{"compound": "Pm-3m Ca3SnO(110) on Fd-3m ZnAl2S4(110)", "method": "r2SCAN+rVV10 with HSE06 band edges", "valence band offset Ev(Ca3SnO) − Ev(ZnAl2S4) [eV]": 2.70, "conduction band offset Ec(Ca3SnO) − Ec(ZnAl2S4) [eV]": -0.47}
{"compound": "tetragonal AgAlSe2 (101)/tetragonal AgGaS2 (101) heterostructure", "method": "r2SCAN+rVV10 with dielectric-dependent hybrid r2SCAN band edges", "remark": "not checked against measurements", "valence band offset Ev(AgAlSe2) − Ev(AgGaS2) [eV]": 0.14, "conduction band offset Ec(AgAlSe2) − Ec(AgGaS2) [eV]": 0.27}